Simulation summary

## V5Cr in P63/mmc, (10-10) surface, 4.3 Å film
HSE06 results
remark: doubtful: it includes the strain energy of another functional's geometry
surface energy σ: 2.80 J/m^2

## Hf3N4(001) surface in C2/m, 16.2 Å film
PET-MAD-S 1.6 (machine-learned potential) results
surface energy σ: 1.56 J/m^2

## Y3CTe(110) surface in Cmcm, 14.6 Å film
PBEsol results
surface energy σ: 1.27 J/m^2

## Co4ZnGa3(11-20) surface in R-3m, 10.0 Å film
HSE06 results
remark: doubtful: it includes the strain energy of another functional's geometry
surface energy σ: 2.07 J/m^2

## MnRhTe(110) surface in F-43m, 4.3 Å film
HSEsol results
remark: doubtful: it includes the strain energy of another functional's geometry
surface energy σ: 1.08 J/m^2

## Mn2ZrGe2(100) surface in I4/mmm, 7.5 Å film
PBEsol results
surface energy σ: 2.23 J/m^2

## RhCo(10-10) surface in P-3m1, 9.0 Å film
HSE06 results
remark: doubtful: it includes the strain energy of another functional's geometry
surface energy σ: 2.22 J/m^2

## BaSc2As2(100) surface in I4/mmm, 6.6 Å film
vdW-DF3-opt1 results
remark: doubtful: it includes the strain energy of another functional's geometry
surface energy σ: 1.18 J/m^2

## Mg6RhAg(100) surface in I4/mmm, 4.6 Å film
rev-vdW-DF2 results
remark: doubtful: it includes the strain energy of another functional's geometry
surface energy σ: 0.94 J/m^2

## Zr3N2(0001) surface in R-3c, 5.2 Å film
r2SCAN results
surface energy σ: 2.55 J/m^2

## SnGeBi2Se5 in Cm, (010) surface, 5.8 Å film
HSE06 results
surface energy σ: 0.06 J/m^2

## MgYSc4(101) surface in P4/mmm, 9.6 Å film
MS1 results
remark: doubtful: it includes the strain energy of another functional's geometry
surface energy σ: 1.13 J/m^2

## LuPb2(101) surface in I4/mmm, 10.9 Å film
WC results
remark: doubtful: it includes the strain energy of another functional's geometry
surface energy σ: 0.76 J/m^2

## MgAcReO6(11-20) surface in P312, 5.2 Å film
HSE06 results
remark: doubtful: it includes the strain energy of another functional's geometry
surface energy σ: 0.71 J/m^2

## Pd3In(0001) surface in P6_3/mmc, 15.9 Å film
MACE-MPA-0 (machine-learned potential) results
surface energy σ: 1.17 J/m^2

## BaSn2Te3(110) surface in Pmc2_1, 12.3 Å film
BEEF-vdW results
remark: doubtful: it includes the strain energy of another functional's geometry
surface energy σ: 0.36 J/m^2